DFT results

Ti<sub>2</sub>ZnGe<sub>3</sub>, (110) film, thickness: approx. 8 Å, indexing: ordered cell, substitution: Mn for outermost Ti / PBEsol / mean distance to the nearest neighbour: 2.511 Å / height between the outermost atoms: 6.692 Å / distance from a replaced site to the nearest atom of the rest of the film: 2.351 Å